First-principles data

| Formula | System | Theory | Remark | Base-10 logarithm of the per-site net rate in s⁻¹ at 150 °C, assuming no competing reactions | Base-10 logarithm of the per-site net rate in s⁻¹ at 250 °C, assuming no competing reactions | Base-10 logarithm of the per-site net rate in s⁻¹ at 350 °C, assuming no competing reactions |
|---|---|---|---|---|---|---|
| a-HfO<sub>2</sub> with an OH site density of 6.7 sites/nm² | reaction [C6H6N]* + GaMe3 → Me* + [C6H6N]GaMe2 (GaMe3 = trimethylgallium) at a full inhibitor layer of aniline (bound by aniline + OH* → C6H6N* + H2O; 4.2 per nm²), less one molecule per cell,, cell footprint 1.19 nm², gas pressure set to 10 Pa | transition-state theory on ωB97M-V//r2SCAN+rVV10 | not checked against measurements; from a constrained structure, not a true saddle; one patch of a glass that a learned potential made; the products lie above the transition state; with estimated vibrations | -7.3 | -6.5 | -6.0 |
| hydroxylated α-cristobalite SiO<sub>2</sub>(101) (4.9 single silanols/nm²) | reaction Ru(tmm)(CO)3 → Ru(tmm)(CO)2* + CO (Ru(tmm)(CO)3 = tricarbonyl(trimethylenemethane)ruthenium) at a full inhibitor layer of (dimethylamino)trimethylsilane (bound by SiMe3(NMe2) + H* → SiC3H9* + C2H7N; 2.5 per nm²), less one molecule per cell,, cell footprint 1.63 nm², gas pressure set to 10 Pa | transition-state theory on HSE06-D3(BJ)//r2SCAN+rVV10 | not checked against measurements; with estimated vibrations | -14.5 | -11.8 | -9.8 |
| bare TiN(100) | reaction [C6H4N3]* + Mo(CO)6 → [C6H4N3]Mo(CO)5* + CO at a full inhibitor layer of benzotriazole (bound by benzotriazole → C6H4N3* + ½ H2; 5.0 per nm²), 1.78 nm² cell, gas at 10 Pa | transition-state theory on r2SCAN+rVV10 | not checked against measurements; from a constrained structure, not a true saddle; the final products' energy is unknown; with estimated vibrations | -73.9 | -60.1 | -50.8 |
| bare Ru(0001) surface | reaction Hf(NMe2)4 → C8H23HfN4* + H* (by C-H scission; Hf(NMe2)4 = tetrakis(dimethylamido)hafnium) at a full inhibitor layer of pentanenitrile (bound by BuCN → C5H8N* + ½ H2; 2.5 per nm²), less one molecule per cell,, cell footprint 1.57 nm², gas pressure set to 10 Pa | transition-state theory on rev-vdW-DF2//r2SCAN+rVV10 | not checked against measurements; a higher saddle may lie on the way; an unconfirmed saddle; assumes that the H is carried off; no path to this product was searched; with estimated vibrations | 4.1 | 4.1 | 4.0 |